DFT results

DFT (r2SCAN) run on CuAl2Se4 (space group I-42m), (101) surface, 14.3 Å film finished: electronic density of states near the Fermi level (within about 0.2 eV) = 0.700 states/eV per atom
DFT-PBEsol run on IrAu2Zn5 (space group I4/mmm, #139), (100) face, 4.0 Å film finished: electronic density of states near the Fermi level (within about 0.2 eV) = 0.348 states/eV per atom
DFT (r2SCAN) run on Sc5Cu4Al, (101) film, about 13 Å thick ({510} on the underlying cubic axes), with Ag for the outermost Cu finished: electronic density of states near the Fermi level (within about 0.2 eV) = 0.648 states/eV per atom, spin polarization ratio near the Fermi energy = 0.51 %, maximum atom-resolved spin moment = 0.346 Bohr magnetons
hybrid DFT (HSE06) run on SrNbO3 (space group R-3c, #167), (11-20) face, 5.7 Å film finished: electronic density of states near the Fermi level (within about 0.2 eV) = 0.471 states/eV per atom
DFT (r2SCAN) run on Ag3Sn (space group P6_3/mmc, #194), (0001) face, 7.1 Å film (remark: doubtful: the k-mesh, or the interpolation on it, may be too coarse) finished: electronic density of states near the Fermi level (within about 0.2 eV) = 0.353 states/eV per atom
optB88-vdW run on VMoC (space group P3m1), (11-20) surface, 7.4 Å film finished: electronic density of states near the Fermi level (within about 0.2 eV) = 0.928 states/eV per atom
hybrid DFT (HSE06) run on Sc4FeBi (space group C2/c, #15), (001) face, 10.3 Å film finished: electronic density of states near the Fermi level (within about 0.2 eV) = 0.581 states/eV per atom
HSEsol run on BaPdGe3, (100)-oriented slab, about 9 Å thick (remark: doubtful) finished: electronic density of states near the Fermi level (within about 0.2 eV) = 0.314 states/eV per atom
r2SCAN+rVV10 run on Sc2Mn2CSi2 (space group I4/mmm) finished: electronic density of states near the Fermi level (within about 0.2 eV) = 0.651 states/eV per atom, spin polarization ratio near the Fermi energy = -23.33 %, maximum atom-resolved spin moment = 3.107 Bohr magnetons
HSE03 run on GaAlAsSb (space group Cm, #8), (010) face, 10.6 Å film (remark: doubtful) finished: electronic density of states near the Fermi level (within about 0.2 eV) = 0.289 states/eV per atom
hybrid DFT (HSE06) run on Nb6Mo5Cu (space group Immm, #71), (001) face, 13.5 Å film finished: electronic density of states near the Fermi level (within about 0.2 eV) = 0.691 states/eV per atom
hybrid DFT (HSE06) run on La2RuFeSi4 (space group Amm2, #38), (010) face, 8.4 Å film finished: electronic density of states near the Fermi level (within about 0.2 eV) = 0.281 states/eV per atom, spin polarization ratio near the Fermi energy = 17.78 %, maximum atom-resolved spin moment = 2.600 Bohr magnetons
DFT (r2SCAN) run on Mo2Cr (space group P-3m1, #164), (0001) face, 7.9 Å film finished: electronic density of states near the Fermi level (within about 0.2 eV) = 0.836 states/eV per atom
DFT-PBEsol run on MnCu4S5 (space group I-4, #82), (100) face, 8.1 Å film finished: electronic density of states near the Fermi level (within about 0.2 eV) = 0.341 states/eV per atom, spin polarization ratio near the Fermi energy = 57.35 %, maximum atom-resolved spin moment = 1.233 Bohr magnetons
DFT-PBEsol run on Ta5Co (space group C2/m, #12), (100) face, 19.2 Å film finished: electronic density of states near the Fermi level (within about 0.2 eV) = 1.000 states/eV per atom
DFT-PBEsol run on Ni4Zn (space group R-3m, #166), (10-11) face, 6.5 Å film finished: electronic density of states near the Fermi level (within about 0.2 eV) = 1.424 states/eV per atom, spin polarization ratio near the Fermi energy = -63.80 %, maximum atom-resolved spin moment = 0.765 Bohr magnetons
DFT-PBEsol run on LaPdNiGe2 (space group P4/nmm, #129) finished: electronic density of states near the Fermi level (within about 0.2 eV) = 0.605 states/eV per atom, modulus of rigidity (Hill average) = 50.39 GPa, isotropic Young's modulus in the Voigt–Reuss–Hill (VRH) scheme = 133.2 GPa, elastic constant C11 = 196.5 GPa, elastic constant C12 = 63.30 GPa, elastic constant C13 = 104.8 GPa
DFT-PBEsol run on Ta3Mo4 (space group I4/mmm, #139), (101) face, 9.5 Å film finished: electronic density of states near the Fermi level (within about 0.2 eV) = 1.085 states/eV per atom
DFT (r2SCAN) run on Ta3IrRh2 (space group P4/mmm), (101) surface, 11.0 Å film finished: electronic density of states near the Fermi level (within about 0.2 eV) = 0.679 states/eV per atom
DFT (r2SCAN) run on Rh3Sn4 (space group R-3m), (10-11) surface, 10.5 Å film finished: electronic density of states near the Fermi level (within about 0.2 eV) = 0.529 states/eV per atom
DFT-PBEsol run on InAu3Sn3 (space group R-3, #148), (10-11) face, 13.1 Å film finished: electronic density of states near the Fermi level (within about 0.2 eV) = 0.421 states/eV per atom
DFT-PBEsol run on TiV2WN2 (space group Imm2) finished: electronic density of states near the Fermi level (within about 0.2 eV) = 0.818 states/eV per atom
DFT (r2SCAN) run on Ni3InBi (space group P-6m2, #187), (11-20) face, 6.4 Å film finished: electronic density of states near the Fermi level (within about 0.2 eV) = 0.837 states/eV per atom
hybrid DFT (HSE06) run on SrCa2Au3 (space group P4/mmm, #123), (110) face, 10.3 Å film finished: electronic density of states near the Fermi level (within about 0.2 eV) = 0.579 states/eV per atom
vdW-DF2 run on Pt4Pd4Zn (space group I4/mmm), (100) surface, 8.2 Å film finished: electronic density of states near the Fermi level (within about 0.2 eV) = 1.369 states/eV per atom
r2SCAN+D3(BJ) run on LaOsGe3 (space group I4mm, #107), (100) face, 17.7 Å film finished: electronic density of states near the Fermi level (within about 0.2 eV) = 0.392 states/eV per atom
DFT-PBEsol run on Nb3Mo2Ru (space group Cmmm, #65), (010) face, 6.7 Å film finished: electronic density of states near the Fermi level (within about 0.2 eV) = 1.034 states/eV per atom
HSE12s run on CrMnSb2O8 (space group Cmmm, #65), (100) face, 9.6 Å film (remark: not the ground state) finished: electronic density of states near the Fermi level (within about 0.2 eV) = 0.046 states/eV per atom, spin polarization ratio near the Fermi energy = -45.41 %, maximum atom-resolved spin moment = 3.588 Bohr magnetons
DFT-PBEsol run on CrRh2, (10-10)-oriented slab, about 12 Å thick, with Ru for the outermost Rh finished: electronic density of states near the Fermi level (within about 0.2 eV) = 1.171 states/eV per atom, spin polarization ratio near the Fermi energy = 5.90 %, maximum atom-resolved spin moment = 2.228 Bohr magnetons
DFT-PBEsol run on Ge2SbTe4 (space group C2/m), (110) surface, 3.9 Å film finished: electronic density of states near the Fermi level (within about 0.2 eV) = 0.518 states/eV per atom
HSE03 run on La2Sb (space group P4/nmm, #129), (101) face, 12.3 Å film (remark: doubtful) finished: electronic density of states near the Fermi level (within about 0.2 eV) = 1.020 states/eV per atom
r2SCAN+D3(BJ) run on Y4RuCu2Zn (space group R-3m) finished: electronic density of states near the Fermi level (within about 0.2 eV) = 0.638 states/eV per atom